Calculated properties

Cd2Zn4S3Te3 (P3m1) by r2SCAN meta-GGA => a-axis lattice constant 4.172 Å, cell length c 20.63 Å, ρ 5.156 g cm⁻³, mean distance to the closest neighbouring atom 2.493 Å
Mg4RhAg (P4/mmm), external pressure of 4.5 GPa by r2SCAN meta-GGA => a-axis lattice constant 3.220 Å, cell length c 9.790 Å, ρ 5.040 g cm⁻³, mean distance to the closest neighbouring atom 2.721 Å, shortest center-to-vertex distance in the Rh coordination polyhedron 2.659 Å, maximum first-shell bond length around rhodium 2.659 Å